Calculations on Nb on W's site beside Cl on S's site in free-standing monolayer 2H-WS2 with dielectric-dependent range-separated hybrid r²SCAN yield a charge state with the lowest formation energy at midgap EF of 0.00 e, an upper limit of the stable charge-state range of 0.00 e and a lowest thermodynamically stable charge state of -1 e.
Calculations on the aqueous cleavage of the Zn-O bond of Zn(OH)(H2O)2-OSn(OH)3 (a cluster model of an oxide of In, Ga, Zn or Sn, such as IGZO or ITO) by HF (3 further explicit waters, etchant at 1 mol/L, a path on which the metal first binds the new group) with r²SCAN-D4/SMD//B3LYP-D4 (remark: this method missed its lab check; the metal has fewer neighbors than in many solids, so may react far more easily than its film; the metal may hold too few waters; ωB97M-V's barriers on metals are below measured ones; forms with a further bridge, which can be much lower, were left out) yield a largest free energy barrier at 25 °C measured from the reactants or any preceding minimum of 39.8 kJ mol⁻¹ and a decadic logarithm of the Eyring–Polanyi rate per bond in s⁻¹ at 25 °C with etchant at 1 mol dm⁻³ of 5.8.
With RPBE, we obtain for P on the Si site at the coincidence interface between tetragonal WSi2(110) and N-terminated TiN(111) (solute coverage 1 atom per 0.71 nm², 4:9 coincidence cell, 0.2° rotation, TiN strained 1.2% and 0.4%) (remark: the same calculation in r2SCAN missed its lab check; an idealized interface, with no sites tried inside the TiN; the fracture surfaces are metastable) a Rice-Wang change in work of separation per solute atom, solute on the WSi2 fracture surface (negative if embrittling) of -1.04 eV.
Calculations on the etch step (*Ge)2(*GeH)Ge(SH) + HCl(g) → (*Ge)2GeCl(SH) + *GeH2 (HCl breaking the Ge-Ge dimer bond) on Ge(100)-(2×1) with one SH and one H on each dimer, all SH on the same side of the dimer row (site Ge starting with bonds to S at 2.26 Å and to Ge at 2.45, 2.46, 2.50 Å, 1.28 nm² cell) with r²SCAN+rVV10 yield a new germanium–chlorine bond length in the product of 2.21 Å and a new germanium–hydrogen bond length in the product of 1.52 Å.